| Compound | System | Theory | Remark | Result |
|---|---|---|---|---|
| amorphous Zr2Al2O7 | one Ne atom, at one cell's bottleneck, in a ring of 4 Al, 1 Zr and 5 O atoms, centred 0.91 Å from the nearest atom of the undisturbed glass, closest contact Ne to O 2.24 Å, at the transition state | r2SCAN+rVV10 | a learned potential made the glass; bonds of the glass change | harmonic wavenumber of the guest with the glass held still (highest mode) 380 cm-1; harmonic wavenumber of the guest with the glass held still (2nd highest mode) 350 cm-1 |
| vitreous ZrO₂ | one triplet O2 molecule, at rest in the lowest-energy site of one cell, centered 1.92 Å from the nearest atom of the pristine glass, shortest contact O–Zr 2.37 Å | r2SCAN+rVV10 | a learned potential made the glass; the search can miss sites where the gas takes an electron or reacts | harmonic wavenumber of the guest with the glass held still (highest mode) 1480 cm-1; harmonic wavenumber of the guest with the glass held still (2nd highest mode) 310 cm-1; harmonic wavenumber of the guest with the glass held still (3rd highest mode) 250 cm-1; harmonic wavenumber of the guest with the glass held still (4th highest mode) 240 cm-1; harmonic wavenumber of the guest with the glass held still (5th highest mode) 150 cm-1; harmonic wavenumber of the guest with the glass held still (6th highest mode) 120 cm-1 |
| vitreous GeSe | one N2 molecule, at rest in the lowest-energy site of one cell, centered 3.33 Å from the nearest atom of the pristine glass, shortest contact N–Ge 3.27 Å | r2SCAN+rVV10 | a learned potential made the glass | harmonic wavenumber of the guest with the glass held still (highest mode) 2470 cm-1; harmonic wavenumber of the guest with the glass held still (2nd highest mode) 120 cm-1; harmonic wavenumber of the guest with the glass held still (3rd highest mode) 100 cm-1; harmonic wavenumber of the guest with the glass held still (4th highest mode) 100 cm-1; harmonic wavenumber of the guest with the glass held still (5th highest mode) 80 cm-1; harmonic wavenumber of the guest with the glass held still (6th highest mode) 50 cm-1 |
| amorphous As2Se3 | one CO molecule, at one cell's lowest site, centred 2.67 Å from the nearest atom of the undisturbed glass, closest contact C to Se 3.16 Å, at rest | r2SCAN+rVV10 | a learned potential made the glass | harmonic wavenumber of the guest with the glass held still (highest mode) 2110 cm-1; harmonic wavenumber of the guest with the glass held still (2nd highest mode) 230 cm-1; harmonic wavenumber of the guest with the glass held still (3rd highest mode) 130 cm-1; harmonic wavenumber of the guest with the glass held still (4th highest mode) 90 cm-1; harmonic wavenumber of the guest with the glass held still (5th highest mode) 60 cm-1; harmonic wavenumber of the guest with the glass held still (6th highest mode) 50 cm-1 |
| amorphous Si₅₂N₅₆H₁₆ (a model of Si-rich SiN:H at 13 at.% H concentration) | one N2 molecule, at one cell's bottleneck, in a ring of 8 Si and 6 N atoms, centred 1.22 Å from the nearest atom of the undisturbed glass, closest contact N to H 2.03 Å, at the transition state | r2SCAN+rVV10 | the glass is a bond-switching model; for the intact gas, which may also react with the glass | harmonic wavenumber of the guest with the glass held still (highest mode) 2380 cm-1; harmonic wavenumber of the guest with the glass held still (2nd highest mode) 360 cm-1; harmonic wavenumber of the guest with the glass held still (3rd highest mode) 280 cm-1; harmonic wavenumber of the guest with the glass held still (4th highest mode) 230 cm-1; harmonic wavenumber of the guest with the glass held still (5th highest mode) 210 cm-1 |
| amorphous MgSiO3 | one triplet O2 molecule, at one cell's bottleneck, in a ring of 2 Mg, 4 Si and 6 O atoms, centred 1.97 Å from the nearest atom of the undisturbed glass, closest contact O to O 2.25 Å, at the transition state | r2SCAN+rVV10 | a learned potential made the glass; bonds of the glass change; the search can miss sites where the gas takes an electron or reacts; a lower path may be missing | harmonic wavenumber of the guest with the glass held still (highest mode) 1490 cm-1; harmonic wavenumber of the guest with the glass held still (2nd highest mode) 400 cm-1; harmonic wavenumber of the guest with the glass held still (3rd highest mode) 310 cm-1; harmonic wavenumber of the guest with the glass held still (4th highest mode) 220 cm-1; harmonic wavenumber of the guest with the glass held still (5th highest mode) 150 cm-1 |
| vitreous ZrSiO₄ | one Ar atom, at rest in the lowest-energy site of one cell, centered 2.78 Å from the nearest atom of the pristine glass, shortest contact Ar–O 2.94 Å | r2SCAN+rVV10 | a learned potential made the glass | harmonic wavenumber of the guest with the glass held still (highest mode) 130 cm-1; harmonic wavenumber of the guest with the glass held still (2nd highest mode) 100 cm-1; harmonic wavenumber of the guest with the glass held still (3rd highest mode) 70 cm-1 |